First-principles data

β-Si3N4, Ti_i, most stable configuration of each charge state
functional: DD-r²SCAN
remark: not checked against measurements
relaxation volume (charge +1, Fermi level at the valence band top): 2.9 Å³
relaxation volume (charge +1, Fermi level at the conduction band bottom): 5.1 Å³

isolated slab with 6 metal-atom layers built from bulk P21/c HfO2 in the (010) orientation, adsorbate density 2 HCl/26 Å² on each face
functional: r²SCAN+rVV10
remark: not checked against measurements
mean bond length of OH bound to 2 cations (at the surface): 2.08 Å
mean Bader charge of OH bound to 2 cations (at the surface): -0.65 e

V3CAs (space group Cmcm), r2SCAN cell and atomic positions, with b > c > a
functional: DFT (PBEsol)
ballistic conductance per area (across the (111) plane): 0.664 ×10¹⁵ S/m²

the reaction AlH2(N(CH3)3)* → AlH(N(CH3)3)* + H* on Al/Co-terminated CoAl(110)
functional: rev-vdW-DF2
remark: this method puts whole depositions too far uphill
reaction energy (each species adsorbed separately): -0.37 eV

clean NiSi(010) surface (indexed in Pnma with b as the shortest axis), Al atom (in C3H10AlN; bonded to H and N, and to Ni and Si of the surface) of reacted AlH3(NMe3) (split into C3H11AlN (on Ni and Si) and H (on Si)), coverage 0.89 × 10¹⁴ cm⁻²
functional: PBEsol ΔSCF on r²SCAN+rVV10 geometries
remark: its lab check passed, but had no case like this; the thin slab distorts; the surface is metastable, as it has a lower form; its calibration, in a metal, may not carry over; other products may be lower
core-level Al 2p3/2 binding energy (from the Fermi level, calibrated to one measured line): 73.51 eV

gaseous ZrCl(NMe2)2⁻, singlet, anion of: chlorobis(dimethylamido)zirconium
functional: ωB97X-D3(BJ)
Hirshfeld charge on the Zr atom: 0.07 e
Hirshfeld charge on the Cl atom: -0.38 e
Hirshfeld charge on each dimethylamido ligand: -0.36 e

gas-phase ion-pair dissociation e⁻ + MoH2Cl2 → MoHCl2⁺ + H⁻ + e⁻
functional: ωB97M-V//ωB97X-D3(BJ)
remark: not checked against measurements
thermochemical threshold energy at 0 K: 10.55 eV

the aqueous cleavage of the Ge-O bond of GeH(GeH3)2-OH (a cluster model of germanium) by HF, 3 further explicit waters, etchant at 1 mol/L, associative path
functional: r²SCAN-D4/SMD//B3LYP-D4
remark: this method missed its lab check
Gibbs energy barrier at 25 °C (largest rise from the reactants or any minimum reached first): 54.7 kJ/mol
log10 of the Eyring rate per bond in s⁻¹ (25 °C, 1 mol/L of etchant): 3.2

the reaction SiCl3CH3* → CH3* + SiCl3* on Si-terminated Mo3Si(110)
functional: harmonic transition-state theory on RPBE//rev-vdW-DF2
remark: only an estimate, as no saddle converged; further bonds break past the saddle
log10 of the backward rate constant in s⁻¹ (300 °C, per site at unit coverages): -8.1
log10 of the reaction probability per collision from the gas (300 °C): -23.2

InP (F-43m) with Bi replacing 3.12% of the P atoms (6.1×10²⁰ cm⁻³), without spin-orbit coupling, r2SCAN+rVV10 cell size and shape kept as before doping, periodically spaced neutral dopants
functional: r2SCAN meta-GGA
remark: not checked against measurements
number of free carriers per dopant in the host's bands: 0.00

low-density a-InGaZnO4 (ρ = 5.53 g/cm³), O atom (bonded to 2 In and 1 Zn; 3.50 Å from the defect) at an O vacancy (charge 0; the missing O was bonded to 2 In and 1 Ga; nearest metals Ga at 1.2 Å, In at 1.8 Å, In at 2.6 Å, Ga at 3.3 Å and Zn at 3.6 Å)
functional: r2SCAN meta-GGA
remark: not checked against measurements; a learned potential made the glass; with the core hole its sign may differ
initial-state O 1s binding-energy shift (relative to its element's mean in the defect-free film): -0.84 eV
initial-state O 1s binding-energy shift (relative to the same atom without the defect): -0.27 eV

the reaction MoO2(NH2)Cl* + H* → MoO2(NH2)* + HCl* on Mo/N-terminated β-Mo2N(001)
functional: rev-vdW-DF2
remark: this method missed its lab check; probably too high; only an estimate, as no saddle converged; the top lies below the separated reactants or products
activation barrier from the separately adsorbed reactants: 2.37 eV